| Compound | Space group | Case | Theory | Remark | Result |
|---|---|---|---|---|---|
| Pd6Cu2AsS | P2 | - | HSE06 | - | formation enthalpy -0.3 eV atom⁻¹ |
| TlBO$_{3}$ | Pnma, orthorhombic | - | r2SCAN+rVV10 | - | compression modulus 138 GPa |
| Ca$_{2}$SnSe$_{3}$ | C2/m, monoclinic | - | r2SCAN | - | clamped-ion permittivity ε$_{∞}$ computed with the r2SCAN functional 7.30 |
| La2Pb5Sn3 | P4/mmm | (001) surface | the study of adsorption in HSE06 (starting from r2SCAN's structures) | - | energy of oxygen adsorption with the Heyd–Scuseria–Ernzerhof (HSE06) functional 0.94 eV |
| Li$_{2}$MgNi$_{2}$ | R$\bar{3}$m, rhombohedral | (01$\bar{1}$2) facet, NSP calculation | PBEsol | - | surface energy γ 0.8 J/m2 |
| As$_{2}$Te$_{3}$ | P2$_{1}$/c, monoclinic | interstitial H (H$_\text{i}$) | r2SCAN+rVV10, against HSE06's band edges | - | donor depth below E$_{c}$ 0.67 eV; defect acceptor level above the valence band edge 0.43 eV; deepest defect energy level (above the VBM or below the CBM, whichever is closer) 0.43 eV; H⁺ interstitial formation energy at the valence band edge 1.00 eV |
| CoNi$_{4}$Cu$_{11}$ | P4/mmm, tetragonal | - | r2SCAN | - | elastic shear modulus 67 GPa; Young modulus 179 GPa |
| TlCo$_{3}$O$_{6}$ | Cmcm, orthorhombic | (001) facet, NSP calculation | r2SCAN | may be polar | surface energy γ 0.5 J/m2 |
| Sr2ScV2O9 | P21/m | - | r2SCAN+U | - | ρ$_{calc}$ 3.97 g/cm3; E$_{compound}$ − E$_{competing}$ phases 88 meV atom⁻¹ |
| BaVO$_{3}$ | P1, triclinic | (011) facet | r2SCAN+U | - | NH$_{3}$ adsorption energy at a metal or metalloid cation site -1.09 eV |
| FeB$_{4}$O$_{7}$ | Fdd2, orthorhombic | - | r2SCAN+U | - | formation enthalpy -2.4 eV atom⁻¹ |
| Hf$_{8}$Zr$_{7}$SbO$_{32}$ | Cmm2, orthorhombic | - | r2SCAN | - | total magnetic moment per atom 0.0 μB per atom |